Task: estimate the WC result for SrH2 [Fm-3m].
Answer: calculated bandgap 0.63 eV

Task: estimate the DFT (PBE) result for Bi substituting for Se in RbAu3Se2 [P-3m1] (1 in 12).
Answer: cell parameter a 6.150 angstrom, length of lattice vector c 5.863 angstrom, avg. dopant–NN distance (3 neighbors) 2.737 angstrom and lattice volume change on a per-atom basis -0.326 %

Task: estimate the HSE06 hybrid DFT result for Mg6SiSnGe(100) surface [Imm2, No. 44] (6.9 Å thick film) (remark: doubtful: the step to a band edge, which was taken from another method's bands, may not hold here).
Answer: calculated bandgap 0.25 eV

Q: What does MACE-MPA-0 (machine-learned potential) give for orthorhombic cadmium stannate(010) surface (5.1 Å thick film)?
A: The γ_surf is 0.82 J/m^2.

Q: What does WC give for Li_Zn in ScZnInO4 [R3m, No. 160] (14.3% Li doping) (remark: doubtful)?
A: The net spin magnetization integrated over the cell is 0.154 Bohr magnetons and the largest single-site spin moment (m_max) is 0.014 Bohr magnetons.

Q: What does DFT (PBE) give for P_O (site 2 of 4) in ordered Ba0.5Sr0.5TiO3 [P4mm, No. 99] (substitution level 1/24)?
A: The net spin magnetization integrated over the cell is 1 Bohr magnetons and the largest single-site spin moment (m_max) is 0.307 Bohr magnetons.

Q: What does PBE+D3 give for V_Au[0] in B2 MgAu (supercell of 32 atoms, under magnesium-rich conditions) (remark: doubtful: it includes the strain energy of another functional's geometry)?
A: The defect formation enthalpy ΔHf is 0.26 eV.

Task: estimate the DFT (PBEsol) result for Cd3Se2Te(110) surface [Cmc21, No. 36] (13.0 Å thick film).
Answer: electron affinity 4.36 eV